Computed values

rock-salt-structured BaO with Ba-site Ca substitution (4 in 16 f.u.), one quasi-random cell, stress-free, space group P1 by r2SCAN+rVV10 (remark: not checked against measurements) -> ECN of Ca 5.2, maximum displacement of calcium atoms from their ideal sites 0.40 Å, maximum displacement of oxygen atoms from their ideal sites 0.39 Å